Computed values

Mg2Rh3Ga5 (C2/c) | r2SCAN meta-GGA | states at the Fermi level 0.36 per eV per atom
La2PdCu3Sn4 (P-4m2) | r2SCAN meta-GGA | states at the Fermi level 0.43 per eV per atom
Nb4Ru5In (P4/mmm) | r2SCAN meta-GGA | states at the Fermi level 0.95 per eV per atom
Cu2AuSi (Pnma) | r2SCAN meta-GGA | states at the Fermi level 0.35 per eV per atom
MgAg5Ga (P4/mmm) | r2SCAN meta-GGA | states at the Fermi level 0.30 per eV per atom
YMgPt2Ga4 (Amm2) | r2SCAN meta-GGA | states at the Fermi level 0.32 per eV per atom
Sr2FePdO6 (R-3) | r2SCAN+U | states at the Fermi level 0.45 per eV per atom
Y5BiP4 (R-3m) | r2SCAN meta-GGA | states at the Fermi level 0.17 per eV per atom
Mg6ZnSb (Amm2) | r2SCAN meta-GGA | states at the Fermi level 0.31 per eV per atom
Hf4MnRu3 (P4/mmm) | r2SCAN meta-GGA | states at the Fermi level 0.42 per eV per atom
NiPt9Zn2 (P4/mmm) | r2SCAN meta-GGA | states at the Fermi level 0.87 per eV per atom
MnPd12Pt3 (P4/mmm) | r2SCAN meta-GGA | states at the Fermi level 1.33 per eV per atom
NbNi2Pd (Pmmn) | r2SCAN meta-GGA | states at the Fermi level 0.64 per eV per atom
Ti5Rh (Cmmm) | r2SCAN meta-GGA | states at the Fermi level 0.86 per eV per atom
TaNi5Zn2 (I4/mmm) | r2SCAN meta-GGA | states at the Fermi level 0.32 per eV per atom
La2MnScSe6 (P21/c) | r2SCAN+rVV10 | states at the Fermi level 0.034 per eV per atom
Ba8Pd2Pt3 (C2/m) | r2SCAN meta-GGA | states at the Fermi level 0.40 per eV per atom
HfTiP2 (P-6m2) | r2SCAN meta-GGA | states at the Fermi level 0.34 per eV per atom
SrMgGaSn2 (I-4m2) | r2SCAN meta-GGA | states at the Fermi level 0.33 per eV per atom
RhPd2Al4 (Cmmm) | r2SCAN meta-GGA | states at the Fermi level 0.28 per eV per atom
Ca6ZnGa (I4/mmm) | r2SCAN meta-GGA | states at the Fermi level 0.66 per eV per atom
LaCr2C2 (I4/mmm) | r2SCAN meta-GGA | states at the Fermi level 0.41 per eV per atom
Ta5CrMn4 (P4/mmm) | r2SCAN meta-GGA | states at the Fermi level 0.32 per eV per atom
CaSc4Te6 (Cmcm) | r2SCAN+rVV10 | states at the Fermi level 0.46 per eV per atom